First-principles data

| compound | case | theory | remark | smallest bonded Ru–H distance [Å] | largest bond length d(Ru–H) [Å] | smallest bonded Ru–Ru distance [Å] | maximum bond distance r_max(Ru–Ru) [Å] |
|---|---|---|---|---|---|---|---|
| Ru(0001) fully covered with fcc-site H | surface Ru atom (bonded to 4 H and 9 Ru; 0.1 Å above the adsorbate-free surface's top heavy atom) beside intact adsorbed O3, coverage 0.99 per nm² | r2SCAN+rVV10 | at best metastable, as a reacted form is lower; a bond of the surface opens | 1.59 | 1.80 | 2.68 | 2.75 |